Simulation summary

Within AM05, CrB-type ScSi in Cmcm, #63 (uniaxial [010] strain of -2%) is found to have a N(E) within ~0.2 eV of EF of 0.526 states/eV per atom and an average Fermi velocity of 4.276 10⁵ m/s.

NaBaHgSb in F-43m was studied in WC, where its conduction-band effective mass equals 0.19 m_e.

Within rSCAN, B4N2PAs in P3m1, #156 (under an applied pressure of 3 GPa) is found to have a N(E) within ~0.2 eV of EF of 0.053 states/eV per atom.

Within GGA-PBEsol, HfAl5 in Cmmm (+1% uniaxial strain along [001]) is found to have a N(E) within ~0.2 eV of EF of 0.539 states/eV per atom, a strain-induced change in total energy of 0.444 meV atom⁻¹ and a uniaxial tensile stress (negative in compression) of 0.738 GPa.

Within PET-OMat-S (machine-learned potential), CdZn4S4Se in Imm2 is found to have a min. optical phonon freq. at Γ (imag. as negative) of 50.47 cm⁻¹, an average lattice thermal conductivity at 300 K of 10.62 W m⁻¹ K⁻¹ and an average lattice thermal conductivity of the isotopically pure crystal at 300 K of 11.03 W m⁻¹ K⁻¹.

Within HSE06, WMoO6 in R3m (-1% uniaxial strain along [0001]) is found to have a lattice parameter a of 5.401 Å, a c-axis length of 13.22 Å, a mass density of 5.605 g/cm3, a mean nearest-neighbor separation of 1.757 Å, a shortest center-to-vertex distance in the Mo coordination polyhedron of 1.749 Å and a maximum first-shell Mo–neighbour separation r_max of 1.749 Å.

Within r2SCAN-L, LaSi2TaO8 in I-4, #82 is found to have a directional harmonic mean hole mass ⟨1/mh*⟩⁻¹ of 1.301 m_e.

Within rVV10, GeS2O8 in C2/m, #12 is found to have a G_VRH of 11.65 GPa, a modulus of elasticity (Hill average) of 30.03 GPa and a polycrystalline Poisson's ratio ν (Hill average) of 0.289.

Ca3SbIBr2 in P4/mmm, #123 was studied in optB88-vdW, where its directional harmonic mean hole mass ⟨1/mh*⟩⁻¹ equals 0.308 m_e.

MgScCu3Ag in R3m was studied in r2SCAN+SOC, where its volume per atom equals 15 Å³/atom.

PdFeMn2 in Pmm2, #25 (under an applied pressure of 4 GPa) was studied in HSE06 (remark: doubtful: the cells may be in different spin or electronic states, so their differences needn't come from the stated change), where its N(E) within ~0.2 eV of EF equals 0.249 states/eV per atom.

Within GGA-PBEsol, IrKS2 in R-3m, #166 is found to have a N(E) within ~0.2 eV of EF of 0.231 states/eV per atom and an average Fermi velocity of 2.292 10⁵ m/s.